First-principles data

Crystal  Case  Theory  Remark  Result
amorphous SiO2 with 4.1 OH per nm²  inhibitor layer of 1,2,4-triazole (bound by triazole + OH* → C2H2N3* + H2O), 1.45 nm² cell  optB88-vdW//r²SCAN+rVV10  r2SCAN+rVV10 missed its lab check on layers' densities and losses; one patch of a glass that a learned potential made; the full layer is unfavourable at 200 °C and 100 Pa; the slab has a lower form; this layer may not form  saturation coverage, until sites run out or further molecules gain over 0.7 eV less than the first 3.4 molecules per nm²
non-crystalline HfO2 with 6.7 surface OH groups per square nanometer  inhibitor layer of 2,2,6,6-tetramethyl-3,5-heptanedione (enol) (bound by Hthd + OH* → C11H19O2* + H2O), A = 1.19 nm² per cell  r²SCAN+rVV10  this method missed its lab check on layers' densities and losses; one patch of a glass that a learned potential made  saturation coverage, until sites run out or further molecules gain over 1.1 eV less than the first 1.7 molecules per nm²